Calculated properties

hydroxylated (0001) slab of hexagonal La2O3 (OH coverage: 10.0 nm⁻²), C atom (bonded to H and 2 C; one of 5 alike) of intact adsorbed aniline, coverage = 0.83/nm2 by PBEsol ΔSCF on r2SCAN+rVV10 geometries (remark: not checked against measurements; one of several forms of this termination; the surface is metastable, as it has a lower form; a bond of the surface opens; a little less sure, as it converged slowly) -> core-level C 1s binding-energy shift (relative to C bonded to H and 2 C in gaseous aniline, a mean over 5 such atoms) -1.05 eV
ζ-niobium pentoxide, point defect Cu_Nb by r2SCAN with HSE06 band edges (remark: this method missed its lab check on levels) -> zero phonon line (hole capture at charge -3) 2.24 eV, relaxation energy (hole capture at charge -3) 0.54 eV, mean phonon energy (hole capture at charge -3) 78 meV, lower bound on the Huang Rhys factor (hole capture at charge -3) 7.0, classical barrier to nonradiative capture (hole capture at charge -3) 1.33 eV, emission width at 300 K (hole capture at charge -3) 0.51 eV
amorphous In-Ga-Zn oxide (In:Ga:Zn = 5:1:6), In atom (with a share of the trapped electrons; neighbours O at 2.15, 2.18, 2.20, 2.27 and 2.31 Å; nearest metal Zn at 2.62 Å; 2.53 Å from the defect) at interstitial H (charge -1; as a hydroxyl; nearest metals Ga at 2.4 Å, In at 2.5 Å, Ga at 2.5 Å, Zn at 2.6 Å and Zn at 2.6 Å) by r²SCAN (remark: a learned potential made the glass; it may ionize in a larger cell; metals trap two of the electrons, and in HSE06 such forms are almost never as stable as charge +1; includes a lasting rearrangement of the glass) -> gain of s electrons in the atom's sphere (relative to the same atom without the defect) 0.08
B_Si–H complex near the interface of HfO2/SiO2 on Si0.75Ge0.25(001) strained to Si, 0.0 Å inside Si0.75Ge0.25 from interface 1, the top Si0.75Ge0.25 (001) surface capped by SiO2 by HSE (remark: one site in one model; not checked against measurements) -> binding energy (positive if bound) relative to interstitial H 6.6 Å into the Si0.75Ge0.25 (Fermi level at the VBM of Si0.75Ge0.25) 1.97 eV, binding energy (positive if bound) relative to interstitial H 6.6 Å into the Si0.75Ge0.25 (Fermi level at mid-gap of Si0.75Ge0.25) 2.30 eV, binding energy (positive if bound) relative to interstitial H 6.6 Å into the Si0.75Ge0.25 (Fermi level at the CBM of Si0.75Ge0.25) 1.47 eV
the aqueous cleavage of the In-O bond of In(OH)2(H2O)-OZn(OH)(H2O)2 (a cluster model of an oxide of In, Ga, Zn or Sn, such as IGZO or ITO) by H2O2 (keeping its O-O bond), 3 further explicit waters, etchant at 1 mol/L, a path on which the metal first binds the new group by ωB97M-V/SMD//B3LYP-D4 (remark: this method missed its lab check; the metal has fewer neighbors than in many solids, so may react far more easily than its film; the metal may hold too few waters; ωB97M-V's barriers on metals are below measured ones; forms with a further bridge, which can be much lower, were left out) -> continuum solvation part of the Gibbs energy barrier at 25 °C -14.7 kJ/mol, zero-point part of the Gibbs energy barrier at 25 °C -2.1 kJ/mol, thermal enthalpy part of the Gibbs energy barrier at 25 °C -0.7 kJ/mol, entropic (-TΔS) part of the Gibbs energy barrier at 25 °C 2.0 kJ/mol
reaction Mo(CO)6(g) + NH3(g) → MoN(s) + 6 CO(g) + 3/2 H2(g) by optB88-vdW//rev-vdW-DF2 (remark: this method missed its lab check, putting depositions too far uphill) -> electronic reaction energy 4.69 eV, reaction free energy with each gas at 1 bar (200 °C) 0.51 eV, reaction free energy with each gas at 1 bar (300 °C) -0.23 eV, reaction free energy with each gas at 1 bar (400 °C) -0.96 eV
monoclinic hafnium oxide [P2_1/c, monoclinic], Ba_Hf–Sr_Hf, -2 charge state, on the oxygen site with 3 hafnium neighbors between 2.04 and 2.14 Å by r²SCAN (remark: such values missed their lab check) -> initial-state O 1s binding-energy shift from the perfect crystal (mean over 2 atoms 3.2 Å from the defect's centre) -0.88 eV, initial-state O 1s binding-energy shift from the perfect crystal (one atom 3.5 Å from the defect's centre) -0.83 eV, initial-state O 1s binding-energy shift from the perfect crystal (one atom 3.7 Å from the defect's centre) -0.78 eV, initial-state O 1s binding-energy shift from the perfect crystal (one atom 3.9 Å from the defect's centre) -0.81 eV, initial-state O 1s binding-energy shift from the perfect crystal (one atom 4.1 Å from the defect's centre) -0.69 eV, initial-state O 1s binding-energy shift from the perfect crystal (one atom 4.3 Å from the defect's centre) -0.64 eV
clean (111) surface of copper, surface Cu atom (bonded to 9 Cu, and to N of the adsorbate; 0.3 Å above the adsorbate-free surface's top heavy atom) beside intact adsorbed trimethyl(pyrrolidino)silane, coverage = 0.67/nm2 by r2SCAN on r2SCAN+rVV10 geometries -> Bader charge of Cu (ground state) 0.14 e, Bader charge of Cu (with the core hole, counting its charge) 0.63 e
(110) face of bare tantalum, ordered monolayer of the amine C12H27N (R-NH2 → RNH2*, R = dodecyl), coverage 3.72 molecules nm⁻², 2 per surface cell by rev-vdW-DF2 (remark: this kind of calculation missed its lab check; such changes were mostly too negative) -> change in work function on coating -2.57 eV
perovskite SrZrO3 with 1 Bi for Sr and 1 K for Sr in 8 formula units, lowest arrangement found, stress-free, space group P1, pseudocubic axes a ≤ b ≤ c, single domain at 0 K and fixed strain by GGA-PBEsol (remark: the same calculation in r2SCAN+rVV10 missed its lab check; functionals give different space groups; the cell is polar, so this may be a frozen ferroelectric's response) -> lowest principal static permittivity 43.3, middle principal static permittivity 43.6, highest principal static permittivity 71.0
Si DB with Si_2O backbonding near the HfSiO4/Si(001) interface, 0.7 Å into the Si from interface 1, the upper (001) face of Si against HfSiO4, total charge 0, reaction: Si-H + HF → Si-F + H2 by r2SCAN + transition-state theory with a kT/h prefactor (remark: one path at one site in one model; not checked against measurements) -> log10 of the zero-point-corrected forward rate per second (at 125 °C) 8.3, log10 of the zero-point-corrected forward rate per second (at 400 °C) 10.4, log10 of the zero-point-corrected reverse rate per second (at 125 °C) -5.8, log10 of the zero-point-corrected reverse rate per second (at 400 °C) 2.1
beta-Ga2O3 [C2/m], V on Ga's site, octahedral Ga site, charge +2, no free-carrier scattering, 1e20 defects/cm³ by HSE06 (partly with r2SCAN force constants) + T-matrix and Boltzmann transport (remark: the same calculation in r2SCAN missed its lab check on dopants that give free carriers; the change in the bonds probably reaches beyond the atoms calculated) -> mean phonon-defect scattering rate from the mass change alone (1.5 THz) 0.030 ns⁻¹, mean phonon-defect scattering rate from the mass change alone (2 THz) 0.11 ns⁻¹, mean phonon-defect scattering rate from the mass change alone (3 THz) 0.56 ns⁻¹, mean phonon-defect scattering rate from the mass change alone (4 THz) 4.5 ns⁻¹, mean phonon-defect scattering rate from the mass change alone (6 THz) 9.5 ns⁻¹
diamond-cubic germanium, point defect Cr_Ge, neutral charge state, spin magnetic moment 2 μB by HSE06 (partly with r2SCAN force constants) + T-matrix and Boltzmann transport (remark: the same calculation in r2SCAN missed its lab check; leaves out scattering by the defect's spin or reorientation; from a small supercell, whose images affect the defect strongly) -> lattice thermal conductivity at 300 K (1e17 defects/cm³) 66.4 W/(m K), lattice thermal conductivity at 300 K (1e18 defects/cm³) 65.3 W/(m K), lattice thermal conductivity at 300 K (1e19 defects/cm³) 58.5 W/(m K), lattice thermal conductivity at 300 K (1e20 defects/cm³) 38.4 W/(m K), lattice thermal conductivity at 300 K (1e21 defects/cm³) 15.5 W/(m K)
V_O + N near the interface of o-HfO2(100) on amorphous SiO2, offset 0.7 Å from interface no. 1 toward the interior of the orthorhombic HfO2 by r²SCAN (remark: one site in one model; the defect moves or rebonds away from this site; includes a wider rearrangement of the stack; its depth differs with its charge; the same calculation in HSE06 missed its lab check) -> transition level above valence band of orthorhombic HfO2 (+5/+3) 0.99 eV
α-quartz SiO2(0001) with 9.7 geminal silanols per nm², ordered monolayer of the aminosilane C15H36N2Si (O-H* + R-SiMe2(NMe2) → O-SiMe2R* + HNMe2, R = 11-aminoundecyl), 1.95 molecules per nm², 2 per cell by r2SCAN+rVV10 on rev-vdW-DF2 geometries (remark: not checked against measurements) -> reaction energy per molecule (from the uncoated surface and the gas, negative if favourable) -1.31 eV
O vacancy occupied by a single H atom in amorphous In-Ga-Zn-O (In:Ga:Zn = 3:1:2), site mean by HISS + transition-state theory with r2SCAN prefactors (remark: a learned potential made the glass; not checked against measurements; in r2SCAN it would probably ionise first at some sites) -> log10 of the lowest-barrier hop's rate per second (charge +1, from H on metal to a hydroxyl, at 250 °C) -0.1
wurtzite aluminum nitride [P6_3mc, hexagonal], point defect Ca_Al, charge +1, spin 1, about Cs symmetry, nucleus: Ca with 5 N at 2.16 to 2.85 Å, part of the defect, 2.23 Å from the atom with the most spin by DD-PBE0 on HSE06 geometries -> net spin on the atom (in its Voronoi cell) 0.099 electrons
Al(CH3)3/Al-terminated Al3Ta(110) with an Br precoverage of 7.2 nm⁻², slab area 1.4 × 10⁻¹⁴ cm² per cell by optB88-vdW//rev-vdW-DF2 (remark: the same calculation in rev-vdW-DF2 missed its lab check on clean surfaces; the surface itself rearranges; the layer rearranges into a lower form than its reference; the layer has a lower arrangement that the search missed; may include a further rebuilding of the surface) -> adsorption energy (negative if bound) -0.69 eV
tetragonal P42/nmc ZrO2 with Lu substituting 6.25% of the cation sites and charge-compensating vacancies on 1.56% of the O sites, epitaxially strained to the (001) plane of the polar phase at -2% biaxial strain, in its own lowest-energy orientation, single Zr30Lu2O63 SQS by GGA-PBEsol (remark: not checked against measurements) -> calculated band gap (counting any defect levels) 3.8 eV
dissociation of adsorbed N2H4 into 2 adsorbed NH2 on Mo(321) at a F precoverage of 10.8 nm⁻², slab area 1.11 × 10⁻¹⁴ cm² per cell by r2SCAN+rVV10//rev-vdW-DF2 (remark: not checked against measurements; the layer rearranges into a higher form than its reference, and a lower one may exist) -> reaction energy (each species adsorbed separately) -2.19 eV
alpha-alumina [R-3c, rhombohedral], Ca_Al–V_O, charge +2, spin 1/2, about C1 symmetry, nucleus: Al with 6 O at 1.84 to 2.02 Å, 2.02 Å from the atom with the most spin by PBEsol on HSE06 geometries (remark: the isotropic part lacks core polarization) -> isotropic ²⁷Al hyperfine coupling a -10.2 MHz, axial ²⁷Al hyperfine coupling b (A∥ = a + 2b) 0.50 MHz
CH3I/HfSi(210) (Si termination, lattice parameters b < c < a) by optB88-vdW//rev-vdW-DF2 (remark: the same calculation in rev-vdW-DF2 missed its lab check) -> adsorption energy (negative if bound) -1.03 eV, formation energy (against CH4(g), HI(g) and H2(g)) -0.39 eV
reactant complex of the gas-phase abstraction Ti(N(CH3)2)2Cl2 + H → Ti(N(CH3)2)2Cl + HCl, doublet state by ωB97X-D3(BJ) -> Ti-Cl distance (bond that the reaction breaks) 2.24 Å, Ti-Cl Mayer bond order (bond that the reaction breaks) 1.07, H-Cl distance (bond that the reaction forms) 2.72 Å, H-Cl Mayer bond order (bond that the reaction forms) 0.00
bare Rh(111), ordered monolayer of the carboxylic acid C5H10O2 (R-COOH → RCOO* + ½ H2, R = butyl), 4.6 molecules per nm², 2 per cell by BEEF-vdW on rev-vdW-DF2 geometries (remark: not checked against measurements) -> reaction energy per molecule (from the uncoated surface and the gas, negative if favourable) -0.76 eV, work function of the uncoated surface 5.36 eV
amorphous indium-gallium oxide (1:1 In:Ga), O atom (bonded to 2 In and 1 Ga at 1.86 to 2.27 Å), defect-free, melt-quenched sample 5 by LAK on r2SCAN geometries (remark: such values missed their lab check; a learned potential made the glass) -> quadrupole coupling C_Q of ¹⁷O 4.64 MHz
reaction Co(iPr-amd)2* → Co(CH3CH(CH2)NC(CH3)NCH(CH3)CH3)(iPr-amd)* + H* on Co/Si-terminated CoSi(100) precovered with 3.8 I per nm², 1.56 nm² cell, iPr-amd: N,N'-diisopropylacetamidinate by optB88-vdW//rev-vdW-DF2 (remark: the same calculation in rev-vdW-DF2 missed its lab check on clean surfaces' barriers; the barrier may be too high, as the path starts above the reactants' lowest state; the search may have missed a lower arrangement of the layer) -> activation barrier from the adsorbed reactant 1.04 eV
bare InN(000-1)-2×2 surface with In adatoms, reaction N2H4(g) → N2H3* + H* (dissociative adsorption; N2H3 goes to the In adatom and H to the N rest atom) at an adatom and the nearest rest atom (bare In and bare N), slab model with a 1.30 nm² lateral cell by r2SCAN+rVV10 -> length of the new N-In bond in the product 2.11 Å, length of the new H-N bond in the product 1.02 Å
amorphous indium-zinc oxide (1:5 In:Zn), O atom (bonded to 2 In and 1 Zn; 3.61 Å from the defect) at interstitial H (charge +1; as a hydroxyl; nearest metals Zn at 2.4 Å, Zn at 2.4 Å, Zn at 2.5 Å, Zn at 2.8 Å and Zn at 2.8 Å) by r²SCAN (remark: not checked against measurements; a learned potential made the glass; without the cell's charged background, about 0.2 eV higher per unit of positive charge; with the core hole its sign may differ) -> initial-state O 1s binding-energy shift (relative to its element's mean in the defect-free film) -0.41 eV, initial-state O 1s binding-energy shift (relative to the same atom without the defect) -0.13 eV
a-In–Ga–Zn–O with cation ratio In:Ga:Zn = 4:1:1, O atom (bonded to 3 In and 1 Zn; 2.89 Å from the defect) at an O vacancy holding two H (charge 0; as two H on metals; the missing O was bonded to 3 In; nearest metals In at 2.1 Å, In at 2.2 Å, In at 2.2 Å, In at 3.0 Å and In at 3.4 Å) by r²SCAN (remark: such values missed their lab check; a learned potential made the glass) -> quadrupole coupling C_Q of ¹⁷O -2.78 MHz, field-gradient asymmetry η 0.26
carbon [Fd-3m, cubic], S_C–C_i, charge +1, spin 1/2, about C1 symmetry, nucleus: S with 5 C at 1.65 to 1.78 Å, part of the defect, 2.79 Å from the atom with the most spin by DD-PBE0 on HSE06 geometries (remark: the isotropic part lacks core polarization) -> isotropic ³³S hyperfine coupling a -1.44 MHz, axial ³³S hyperfine coupling b (A∥ = a + 2b) 0.83 MHz
bare Al(111), Al atom (in C4H10AlO; bonded to O and C, and to 2 Al of the surface) of the adsorbed product of the step AlMe2(OiPr) → AlMe(OiPr)* + Me*, coverage 0.91 per nm² by PBEsol ΔSCF on r2SCAN+rVV10 geometries (remark: not checked against measurements; the product may have lower forms) -> core-level Al 2p3/2 binding-energy shift (relative to Al bonded to O and 2 C in gaseous AlMe2(OiPr), after adding the adsorbate-free surface's work function) -2.26 eV
pristine InAs(110), recoil ejection of As from the surface, T = 0 K, cell area A = 1.57 nm², outward recoil ⊥ surface, outermost As bound to 3 substrate In atoms by HSE06 on r2SCAN geometries (remark: not checked against measurements) -> frozen-atom removal energy (to take neutral As far away with every atom frozen) 4.99 eV